AgAlSnSe4 [I-4] | HSE06 hybrid DFT | calculated band gap 2.1 eV [measured: AgAlSnSe4 (tetragonal): band gap 1.85 eV]
monoclinic V3TlO8 [P21/m, No. 11] | HSE06 hybrid DFT | calculated band gap 2.9 eV